First-principles data

| Compound | Space group | System | Method | Result |
|---|---|---|---|---|
| cubic PbF2 | - | +2.4% equibiaxial strain in (001), other strain components zero | vdW-DF | energy relative to the unstrained structure 9.520 meV per atom; mean biaxial stress (tension positive) 3.183 GPa |
| CdPbSeTe | Pmm2, No. 25 | - | r²SCAN | formation enthalpy -0.47 eV/atom |